## copper chromium sulfide (Cu2CrS4) (#111)
optPBE-vdW results
average volume per atom: 21.1 Å³/atom

## Sc2SiS (#63), Ge substituting for Si (GeSi), 1/8 substitution
r²SCAN+SOC results
electronic DOS in a window of about ±0.4 eV centered on the Fermi energy: 0.480 states/eV per atom